First-principles data

Compound, System, Method, Remark, Energy from the +1/0 defect transition level up to the GaN CBM [eV], Fermi level above the amorphous Al₂O₃ VBM at which charge states +1 and 0 have equal formation energy [eV], (+1/0) charge transition level below the CBM of amorphous Al₂O₃ [eV]
a Ga vacancy near the interface of Al2O3 on GaN(0001), "1.6 Å into the GaN from interface 2, the N face, (000-1), of GaN against Al2O3, at a site bonded to 4 N", hybrid DFT (HSE06), one site in one model; a metastable level; the defect moves or rebonds away from this site; this method missed its lab check, 2.05, 2.62, 2.82